First-principles data

Q: What does GGA-PBEsol give for the band of the Si-Si stretch of SiH2 bonded to two Si (mixed with the Si-Si stretch of SiH3 bonded to Si; motion of the slab's own bonds; one mode per cell) at the reacting site after the step Si2H6(g) → Si2H5* + H* (at an adatom and the nearest rest atom (bare Si and bare Si)) on clean Si(111)-2×2 with adatoms (1.5 nm² per periodic cell) (remark: not checked against measurements; the product may have lower forms)?
A: The out-of-plane IR intensity per cell is 1.2 km/mol.